Calculated properties

## Hf3Ta2Si3N(11-20) surface (space group P6_3/mcm, no. 193)
r2SCAN meta-GGA results
E_surf: 2.36 J/m^2

## GaAsS4 (space group I-4, no. 82)
DD-r²SCANH with spin-orbit coupling results
DD-r²SCANH Eg(min. direct) − Eg(fundamental): 0.49 eV

## Ba2MgMoO6 (space group Fm-3m)
TASK results
theoretical energy difference ΔEg between the smallest direct and fundamental band gaps in TASK: 0.05 eV

## CoScS (space group F-43m, no. 216)
DD-r²SCANH results
DD-r²SCANH Eg(min. direct) − Eg(fundamental): 0.06 eV